{"compound": "cubic ZrRhZnIn", "space_group": "F4̄3m", "system": "tungsten atom occupying a zirconium lattice site (W_Zr), 1 in 8", "method": "DFT-HSE06", "remark": "doubtful: it includes the strain energy of another functional's geometry", "substitution energy E_sub [eV]": 2.60}
{"compound": "monoclinic Ta₃NbMoS₁₀", "space_group": "Cm", "system": "chlorine atom occupying a sulfur lattice site (Cl_S) (site 7 of 10), 1 in 30", "method": "rVV10", "substitution energy E_sub [eV]": -0.58}
{"compound": "Cr3Si-type V₃Ge", "system": "tin atom occupying a germanium lattice site (Sn_Ge), 1 in 8", "method": "DFT (LDA)", "remark": "doubtful: it includes the strain energy of another functional's geometry", "substitution energy E_sub [eV]": 1.29}
{"compound": "Hf3ZrCN3", "space_group": "Pm-3m", "system": "O substituting for N, 1 in 12", "method": "MS-B86bl", "substitution energy E_sub [eV]": -1.32}
{"compound": "tetragonal Sr₂PtH₄", "space_group": "I4/mmm", "system": "silver atom occupying a platinum lattice site (Ag_Pt), 1 in 5", "method": "DFT-r2SCAN", "substitution energy E_sub [eV]": 1.78}
{"compound": "tetragonal Cu₂CdGeSe₄", "system": "silver atom occupying a copper lattice site (Ag_Cu), 1 in 8", "method": "PET-OMAD-S (machine-learned potential)", "substitution energy E_sub [eV]": 0.31}
{"compound": "tetragonal TaPd₆Al", "space_group": "P4/mmm", "system": "silver atom occupying a palladium lattice site (Ag_Pd) (next to 4 Al and 8 Pd), 1 in 24", "method": "DFT-r2SCAN", "substitution energy E_sub [eV]": 0.95}
{"compound": "monoclinic MgLaNi₂As₂", "space_group": "C2/m", "system": "cadmium atom occupying a magnesium lattice site (Cd_Mg), 1 in 4", "method": "DFT-HSE06", "remark": "doubtful: it includes the strain energy of another functional's geometry", "substitution energy E_sub [eV]": 1.46}
{"compound": "cubic CsSrF₃", "space_group": "Pm3̄m", "system": "chlorine atom occupying a fluorine lattice site (Cl_F), 1 in 21", "method": "r²SCAN-L", "remark": "doubtful: it includes the strain energy of another functional's geometry", "substitution energy E_sub [eV]": 1.90}
{"compound": "cubic antiperovskite Ca3GeO", "space_group": "Pm-3m", "system": "As substituting for O, 1 in 7", "method": "MACE-MPA-0 (machine-learned potential)", "substitution energy E_sub [eV]": 6.38}
{"compound": "YGa2Sb", "space_group": "P4/mmm", "system": "Bi substituting for Sb, 1 in 8", "method": "r²SCAN-L", "substitution energy E_sub [eV]": 0.40}
{"compound": "tetragonal Ti₂FePt", "space_group": "P4/mmm", "system": "zirconium atom occupying a titanium lattice site (Zr_Ti), 1 in 16", "method": "r²SCAN+SOC", "substitution energy E_sub [eV]": 0.37}
{"compound": "orthorhombic Ba₂Au₃Zn₄Sn", "space_group": "C222", "system": "silver atom occupying a zinc lattice site (Ag_Zn) (site 2 of 3), 1 in 12", "method": "DFT-PBEsol", "substitution energy E_sub [eV]": 0.32}
{"compound": "L12 TiPd3", "space_group": "Pm-3m", "system": "Cu substituting for Ti, 1 in 8", "method": "PET-OMat-S (machine-learned potential)", "substitution energy E_sub [eV]": 1.74}
{"compound": "Cu2ZnSiS4", "space_group": "Pmn21", "system": "Ga substituting for Si, 1 in 4", "method": "DFT-r2SCAN", "substitution energy E_sub [eV]": 0.14}
{"compound": "orthorhombic Rb₂SnAs₂", "space_group": "Ibam", "system": "germanium atom occupying an arsenic lattice site (Ge_As), 1 in 12", "method": "MACE-MPA-0+D3(BJ) (machine-learned potential)", "substitution energy E_sub [eV]": 0.96}
{"compound": "Fr2ScTlBr6", "space_group": "Fm-3m", "system": "Cl substituting for Br, 1 in 24", "method": "DFT-HSE06", "substitution energy E_sub [eV]": -0.37}
{"compound": "Mg5IrPd4", "space_group": "P4/mmm", "system": "Ni substituting for Ir, 1 in 4", "method": "DFT-HSE06", "substitution energy E_sub [eV]": 0.45}
{"compound": "cubic Ti₂Ni", "space_group": "Fd3̄m", "system": "bismuth atom occupying a titanium lattice site (Bi_Ti) (14-fold site), 1 in 16", "method": "optPBE-vdW", "substitution energy E_sub [eV]": 0.30}
{"compound": "ScSbSe2Te", "space_group": "P1", "system": "Pb substituting for Sb (next to 6 Se), 1 in 6", "method": "PET-OMat-S+D3(BJ) (machine-learned potential)", "substitution energy E_sub [eV]": -0.34}
{"compound": "A15 Mo₃Ir", "system": "indium atom occupying an iridium lattice site (In_Ir), 1 in 8", "method": "DFT (LDA)", "remark": "doubtful: it includes the strain energy of another functional's geometry", "substitution energy E_sub [eV]": 1.17}
{"compound": "rhombohedral Rh₃S₈", "space_group": "R3̄", "system": "bromine atom occupying a sulfur lattice site (Br_S) (4-fold site), 1 in 24", "method": "DFT-r2SCAN", "substitution energy E_sub [eV]": 1.12}
{"compound": "CaSiO₃-walstromite", "system": "tin atom occupying a silicon lattice site (Sn_Si) (site 1 of 3), 1 in 6", "method": "DFT-r2SCAN", "substitution energy E_sub [eV]": 5.38}
{"compound": "wurtzite-stannite Ag₂HgSnSe₄", "system": "vanadium atom occupying a tin lattice site, 1 in 4", "method": "MACE-MPA-0 (machine-learned potential)", "substitution energy E_sub [eV]": -0.50}